DFT results

With rev-vdW-DF2, we obtain for gaseous CuC5F6HN2, the monomer of Cu3(C5HF6N2)3 (C5HF6N2 has SMILES FC(F)(F)c1cc(C(F)(F)F)[n-]n1) (from the crystal structure (P-1, Z = 2, primitive cell)) a lowest harmonic vibrational frequency of 11 1/cm.